DFT results

We ran harmonic transition-state theory on RPBE//rev-vdW-DF2 on the reaction Cu(cyclo[CCH2CH2CHCHCH2CH2CH])(hfac)* → Cu(hfac)* + cyclo[CCH2CH2CHCHCH2CH2CH]* on Al-terminated θ-CuAl2(001) (hfac: hexafluoroacetylacetonate) (remark: the surface itself rearranges; the saddle has no imaginary mode on a rigid slab) and found that its lg(k_fwd/s⁻¹) at 200 °C is 1.1, its lg(k_fwd/s⁻¹) at 300 °C is 3.1 and its lg(k_fwd/s⁻¹) at 400 °C is 4.6.
When vacancies created by randomly removing Al atoms in Ni2Al3 in P-3m1, #164 (5% of Al sites, equivalent to 3.0 per 100 total lattice sites, no thermal vibrations, isotropic average) is calculated with LDA + Kubo-Greenwood on PBEsol geometries (remark: not checked against measurements; over 15% unsure, as the sampled cells differ), the residual electrical resistivity is 37.4 micro-ohm cm and the residual resistivity per unit defect concentration is 12 μΩ cm per % of sites.
We ran r2SCAN meta-GGA on an In atom (bonded to 6 O at 2.10 to 2.37 Å) in amorphous In-Ga-Zn oxide (In:Ga:Zn = 5:1:6) (defect-free, quenched sample 1) (remark: such values missed their lab check, which had only other elements; a learned potential made the glass) and found that its C_Q(¹¹⁵In) is -151 MHz and its η (EFG) is 0.56.
We ran HSE06 hybrid DFT on Sc_Si in zinc-blende silicon carbide (remark: not checked against measurements) and found that its emission bandwidth at 300 K for electron capture by a center of charge 0 is 0.49 eV.
We ran HSE06 ΔSCF on r2SCAN+rVV10 geometries on a surface O atom (bonded to Hf, and to Mo of the adsorbate; accepting an H bond from O; level with the adsorbate-free surface's top heavy atom) beside reacted MoOCl4 (split into Cl3MoO (on O) and Cl (on Hf)) on amorphous HfO2 with a surface OH density of 6.7 nm⁻² (coverage = 0.84/nm2) (remark: its lab check passed, but had no case like this; one small patch, and a learned potential made the glass; other products may be lower) and found that its EB(O 1s) (adsorbate-free surface E_vac = 0, calibrated to one experimental line) is 535.48 eV and its O 1s binding energy shift relative to the substrate peak is 1.13 eV.
When the reaction HfCl4 → HfCl3* + Cl* at a full inhibitor layer of acetylacetone (enol) (bound by Hacac → C5H7O2* + H*; 2.6 per nm²), less one molecule per cell, on bare C54-TiSi2(001) (1.57 nm² cell) is calculated with r2SCAN+rVV10 (remark: not checked against measurements; the slab has a lower form), the energy of the adsorbed products relative to the separated reactants is -2.74 eV.
When 1T-ZrS2 monolayer, free-standing, with one top-side S point vacancy and one Al atom (adatom site after deposition from below) is calculated with r2SCAN+rVV10 (remark: this method missed its lab check), the z (mid-plane of the sheet = 0) is -3.01 Å.
When polar orthorhombic (Pca21) ZrO2 with Ba on 6.25% of the cation sites and compensating vacancies on 3.12% of the O sites ((001) film at +2% biaxial strain, one quasi-random Zr30Ba2O62 cell) is calculated with DFT (PBEsol) (remark: not checked against measurements), the mean static dielectric constant at fixed strain is 33.3, the out-of-plane static dielectric constant at fixed strain is 37.4, the one third of the trace of the optical dielectric tensor is 5.40, the clamped static relative permittivity along a (long axis) is 28.9, the ε22(0), electronic plus ionic, at fixed strain is 33.8 and the static dielectric constant along the polar c axis at fixed strain is 37.4.
When 3C-SiC:As (F-43m, [As] = 1.5×10²¹ cm⁻³, 3.12% of Si sites) (neutral dopants in a periodic supercell, undoped r2SCAN lattice parameters, without SOC) is calculated with r2SCAN meta-GGA (remark: the same calculation in HSE06 missed its lab check), the εF − εv is 2.347 eV, the electron optical mass is 0.376 m_e and the bare plasma energy is 2.36 eV.
We ran transition-state theory on r2SCAN+rVV10 on the reaction N-H* + MoCl5 → N-MoCl4* + HCl at a full inhibitor layer of hexafluoroacetylacetone (enol) (bound by Hhfac + NH2* → C5HO2F6* + NH3; 1.7 per nm²), less one molecule per cell, on NH2/NH-terminated amorphous Si3N4 (4.3 NH2/nm², 4.3 NH/nm²) (lateral cell area 1.16 nm², under 10 Pa of gas) (remark: not checked against measurements; its edge-sharing tetrahedra may be unusually reactive; one patch of a glass that a learned potential made; the slab has a lower form; with estimated vibrations) and found that its Arrhenius activation energy of the reaction from the adsorbed state at 400 °C is 1.16 eV, its base-10 logarithm of the Arrhenius A factor for reaction from the adsorbed precursor state in s⁻¹ at 400 °C is 13.2, its log10 of the first-order rate constant for reaction of the adsorbed species, in s⁻¹, at 400 °C is 4.5, its log10 of the reverse rate constant in s⁻¹ at 400 °C is 10.1 and its log10 of the reaction probability per surface collision at 400 °C is -4.1.
When an ordered monolayer of the amine C12H27N (R-NH2 → RNH2*, R = dodecyl) on bare (110)-oriented molybdenum surface is calculated with rev-vdW-DF2 (remark: not checked against measurements; a small difference, which magnifies errors), the differential reaction energy per molecule from 3.58 to 4.09 molecules/nm² (negative = favorable) is -1.4 eV and the differential reaction energy per molecule from 4.09 to 4.77 molecules/nm² (negative = favorable) is -1.7 eV.
When the Si vacancy on Ni/Si-terminated fluorite NiSi2(331) (most stable termination, unreconstructed) is calculated with PBEsol + transition-state theory with r2SCAN vibrations (remark: the same calculation in r2SCAN missed its lab check on pure metals' adatoms; which defect holds an off-stoichiometry is unsure; this ideal face wouldn't be stable in equilibrium), the base-10 logarithm of the surface mass-transport coefficient δD in cm³ s⁻¹ in the [-110] direction at 100 °C, stoichiometric material is -37.7, the base-10 logarithm of the surface mass-transport coefficient δD in cm³ s⁻¹ in the [-110] direction at 300 °C, stoichiometric material is -27.6 and the base-10 logarithm of the surface mass-transport coefficient δD in cm³ s⁻¹ in the [-110] direction at 400 °C, stoichiometric material is -24.8.
We ran r2SCAN meta-GGA on an O vacancy with 2 N in place of 2 O beside it near the interface of amorphous SiO2 on amorphous InGaZnO4 (model 2) (1.2 Å into the amorphous InGaZnO4 from interface 1) (remark: one site in one model; shallow levels aren't counted; includes a wider rearrangement of the stack) and found that its stable charge state at the VBM of amorphous InGaZnO4 is 1 e and its stable charge state with the Fermi level at the conduction band minimum of a-InGaZnO4 is 0.00 e.
When the Ruddlesden–Popper (RP) compound Ca2HfO4 ((001) thin film, +2% biaxial epitaxial strain, Pbca symmetry) is calculated with DFT-LDA (remark: not checked against measurements), the strain energy with respect to the stress-free structure is 68.9 meV per formula unit and the avg. in-plane stress (tensile +, compressive −) is 5.0 GPa.
We ran transition-state theory on optB88-vdW//r2SCAN+rVV10 on the reaction AlMe2(OiPr) → AlMe(OiPr)* + Me* (AlMe2(OiPr) = isopropoxodimethylaluminium) at a full inhibitor layer of bis(dimethylamino)dimethylsilane (bound by SiMe2(NMe2)2 → SiC4H12N* + C2H6N*; 1.3 per nm²) on W (110), bare (lateral cell area 1.48 nm², under 10 Pa of gas) (remark: not checked against measurements; from a constrained structure, not a true saddle; other bonds change too; the inhibitors move aside, over an unknown barrier; the top may be a constrained point on the way into the layer; with estimated vibrations) and found that its log10 of the site-normalized net reaction rate in s⁻¹ at 150 °C, with competing channels neglected is -16.4, its log10 of the site-normalized net reaction rate in s⁻¹ at 250 °C, with competing channels neglected is -13.8 and its log10 of the site-normalized net reaction rate in s⁻¹ at 350 °C, with competing channels neglected is -11.9.
When the reaction Si2H6(g) → SiH3* + SiH3* (dissociative adsorption; SiH3 goes to the P atom and SiH3 to the In atom) at the two atoms of one dimer (bare In and bare P) on bare InP(001)(2×4) mixed-dimer surface (2.77 nm² surface cell) is calculated with RPBE//r2SCAN+rVV10 (remark: r2SCAN+rVV10 missed its lab check on barriers), the activation barrier relative to the adsorbed state is 1.04 eV, the saddle-point energy relative to the separated reactants is 1.19 eV, the reverse reaction barrier is 0.71 eV and the overall energy barrier (largest rise from any state to a later one) is 1.19 eV.